We ran r2SCAN+D3(BJ) on the La2AgP2O (1 1 0) surface [#12] (12.1 Å thick) and found that its ionization potential is 3.10 eV. We ran r²SCAN on a Mo atom occupying a W lattice site (MoW) in WCrO4 [#65] (1-in-4 replacement) (remark: not the ground state; doubtful: the cells may differ in a second way, such as a distortion that only some of them made, so their differences needn't come from the stated change) and found that its density of states within about 0.4 eV of the Fermi level is 0.158 states/eV per atom, its spin polarisation near the Fermi level is 52.06 % and its net spin moment of the cell is 14 μB. When La3YN4 [#221] is calculated with HSE, the calculated band gap is 0.64 eV. We ran LDA on CsRbOsO4 [#82] (remark: doubtful) and found that its calculated widest gap near the Fermi level is 1.582 eV. When the SrCa2Ir (0 0 1) surface [#63] (9.2 Å thick) is calculated with r2SCAN+SOC (remark: doubtful: it includes the strain energy of another functional's geometry), the surface energy is 0.49 J/m². When B2 NiAl [Pm-3m] is calculated with HSE, the calculated band gap is 0.00 eV. In the lab, it shows a band gap of 0 eV (CsCl structure, metallic, no gap). When a Ga atom occupying an In lattice site (GaIn) in Pt9ZnIn2 [#123] (1-in-4 replacement) is calculated with MS1 (remark: doubtful: it includes the strain energy of another functional's geometry), the substitution energy is -0.33 eV. We ran LDA on P substituting for S (site 3 of 3) in ZrSn2S3Se3 [P3m1] (1 in 12) and found that its net spin moment of the cell is 1 μB and its largest spin moment on one atom is 0.481 μB.